Calculated properties

Within r²SCAN, LiSbS₂ (#148) is found to have a highest infrared-active longitudinal optical mode frequency of 369 1/cm.